| formula | case | theory | remark | minimum bond distance r_min(O–Cu) [Å] | maximum O–Cu bond length [Å] | O–Ga bond length to the adsorbate [Å] |
|---|---|---|---|---|---|---|
| bare Cu2O(111) | surface O atom (bonded to 3 Cu, and to Ga of the adsorbate; 0.4 Å below the adsorbate-free surface's top heavy atom) beside reacted GaEt3 (split into C4H10Ga (on O) and C2H5CuO (with CuO from the slab, with no bond to the surface)), coverage 0.81 per nm² | r2SCAN+rVV10 | another termination may be more stable; the surface is metastable, as it has a lower form; includes a rearrangement of the slab; other products may be lower | 1.83 | 1.88 | 1.98 |